Calculated properties

Compound & Space group & Case & Functional & Remark & Result \\
\hline
Sc at the (10-11)[1-210] symmetric tilt grain boundary in hcp Ru & - & 1.52 solute atoms per nm² & RPBE & the same calculation in r2SCAN missed its lab check & minimum segregation energy over all sites, relative to the most stable bulk Ru site (negative if bound) -0.46 eV \\
amorphous InGaO_x (In/Ga = 1/1) & - & H atom (nearest O at 0.968 and 2.16 Å; its O has Ga at 2.15 Å (which has 5 O), Ga at 2.17 Å (5 O), In at 2.31 Å (5 O)) at interstitial H (charge 0; as a hydroxyl; nearest metals Ga at 2.4 Å, Ga at 2.6 Å, In at 2.7 Å, In at 2.8 Å and Ga at 2.8 Å) & HSE06 on r2SCAN geometries & a learned potential made the glass; this form is never the stable one in HSE06 & s contribution to the local spin moment in the PAW sphere -0.001 electrons \\
ZrO$_2$ + 3.12 at.% Sr (cation basis), orthorhombic Pbca, antipolar, with 1.56% of O sites empty to balance the dopant charge & - & in-plane cell vectors of the polar phase's (001) plane scaled by +2% biaxial strain, own orientation of lowest energy, one special quasi-random Zr$_{31}$SrO$_{63}$ cell & DFT (LDA) & not checked against measurements & min(a$_{pc}$, b$_{pc}$, c$_{pc}$) 4.916 Å; middle pseudocubic lattice parameter 5.122 Å; length of the longest pseudocubic cell edge 5.327 Å \\
Ca-doped rocksalt Al$_{0.75}$Sc$_{0.25}$N with 6.25% cation substitution and charge-compensating vacancies on 2.08% of the nitrogen sites & - & relaxed lattice parameters and positions (zero stress), one Al$_{33}$Sc$_{12}$Ca$_3$N$_{47}$ SQS, no configurational averaging & DFT-r2SCAN & the same calculation in HSE06 missed its lab check & calculated bandgap (counting any defect levels) 1.1 eV \\
tetragonal (P42/nmc) HfO2 with Al on 6.25% of the cation sites, compensating vacancies on 1.56% of the O sites and uncompensated vacancies on 1.56% of the O sites & - & stress-free, one quasi-random Hf30Al2O62 cell & DFT-HSE06 & not checked against measurements; the tetragonal cell is distorted, and is tetragonal only on average; the cell is held, and may deform if free & average high-frequency dielectric constant ε$_∞$ 4.47 \\
Cu$_2$TlTe$_2$ & #139 & r2SCAN-optimized geometry & HSE06 + Boltzmann transport with a constant relaxation time & the same calculation in r2SCAN missed its lab check on Hall coefficients for a constant mean free path; the mean Hall coefficient's sign depends on the scattering that is assumed; so anisotropic that a polycrystal's value can lie far from the mean & ordinary low-field Hall coefficient R$_H$ for B ∥ a at 295 K (negative for electrons) -2.44 ×10⁻¹⁰ m³/C; 295 K low-field ordinary Hall coefficient (B along c, electrons negative, holes positive) 2.21 ×10⁻¹⁰ m³/C; ordinary ⟨R$_H$⟩ (295 K, B → 0, orientation average) -0.887 ×10⁻¹⁰ m³/C \\
methylated amorphous SiO$_2$ as a model for SiOCH, with 2.8 Si–CH$_3$ nm⁻² and 1.4 OH nm⁻² & - & reaction O-H* + SiH2(NEt2)2 → O-SiH2(NEt2)* + HNEt2 (SiH2(NEt2)2 = bis(diethylamino)silane) at a full inhibitor layer of (dimethylamino)trimethylsilane (bound by SiMe3(NMe2) + H* → SiC3H9* + C2H7N; 0.7 per nm²), 1.45 nm² supercell, gas pressure 10 Pa & transition-state theory on optB88-vdW//r2SCAN+rVV10 & not checked against measurements; a higher saddle may lie on the way; an unconfirmed saddle; one patch of a glass that a learned potential made; the by-product is still bonded; the slab may have a lower form; with estimated vibrations & log10 of net reaction events per site per second at 150 °C, disregarding competing reactions -3.9; log10 of net reaction events per site per second at 250 °C, disregarding competing reactions -3.8; log10 of net reaction events per site per second at 350 °C, disregarding competing reactions -3.7 \\
CoSi$_2$ (cobalt disilicide) & #225 & vacancy-mediated sodium diffusion, substituting for Si, as a complex with a vacant Si site & PBEsol on r2SCAN geometries & not checked against measurements; activation energies built on it missed their lab check & E$_m$ (3D) 2.79 eV; energy of the highest solute–vacancy exchange transition state above the lowest-energy solute–vacancy pair 2.83 eV \\
the gas-phase reaction ReEt(CO)5 → ReEt(CO)4 + CO & - & - & a collision-limit estimate on ωB97M(2)//PBE0-D3(BJ) & not checked against measurements & upper limit of log10 k∞ (k∞ in s⁻¹) at 200 °C 4.3; upper limit of log10 k∞ (k∞ in s⁻¹) at 300 °C 6.5; upper limit of log10 k∞ (k∞ in s⁻¹) at 400 °C 8.1 \\
H interstitial near Si$_3$N$_4$ on both polar faces of GaN & - & 5.4 Å into the GaN from interface 2, the N face, (000-1), of GaN against Si3N4, bonded to 1 Ga + 1 N at charge +1, bonded to 3 Ga at charge -1, Fermi level at the VBM of GaN, against H2 molecules & HISS & one site in one model; not checked against measurements & formation energy (q = +1) -1.03 eV; formation energy (q = -1) 5.35 eV \\
H⁻ formation from gas-phase GaHBr⁻ by neutral loss of GaBr & - & - & ωB97M-V//ωB97X-D3(BJ) & not checked against measurements & ΔE$_{diss}$(0 K) 2.27 eV \\
R-type (parallel) bilayer InSe with the stacking sequence AbbA BccB & - & under -4% biaxial strain, stacking listed bottom to top, anions in uppercase & rev-vdW-DF2 with spin-orbit coupling & not checked against measurements & V$_{top}$ − V$_{bottom}$ (mean electrostatic potential at each layer's atoms) -16.5 mV \\
MoOCl$_3$ + HI → MoOCl$_2$I + HCl (gas-phase protonolysis) & - & - & PW6B95-D3(BJ)//ωB97X-D3(BJ) & the same calculation in ωB97M-V missed its lab check on transition metals' reaction enthalpies & heat of reaction ΔH at 298 K -13.4 kJ/mol \\
W(110) (clean surface) & - & surface W atom (bonded to 10 W, and to Ga and C of the adsorbate; 0.1 Å above the adsorbate-free surface's top heavy atom) beside reacted GaEt3 (split into C4H10Ga (on W) and C2H5 (on W)), adsorbate coverage of 0.88 per nm² & PBEsol ΔSCF on r2SCAN+rVV10 geometries & its lab check passed, but had no case like this; other products may be lower & W 4f7/2 BE (vs. E$_F$, one-point calibration to experiment) 31.35 eV; W 4f7/2 relative binding energy (substrate line set to zero) -0.04 eV \\
reaction MoO2Br2(g) + 3 SiH4(g) → Mo(s) + SiBr2(g) + 2 SiO(g) + 6 H2(g) & - & - & ωB97M(2) with measured sublimation enthalpies & the same calculation in ωB97M-V missed its lab check & reaction enthalpy at 298 K 2.41 eV \\
isolated neutral Y–Cs atom pair & - & lowest-energy electronic solution found & scalar-relativistic r2SCAN & - & gap from the lowest to the next electron configuration found with the atoms 1.2 Å apart 0.27 eV; gap from the lowest to the next electron configuration found with the atoms 1.3 Å apart 0.13 eV; gap from the lowest to the next electron configuration found with the atoms 1.4 Å apart 0.10 eV; gap from the lowest to the next electron configuration found with the atoms 1.5 Å apart 0.31 eV; gap from the lowest to the next electron configuration found with the atoms 1.6 Å apart 0.15 eV; gap from the lowest to the next electron configuration found with the atoms 1.8 Å apart 0.02 eV \\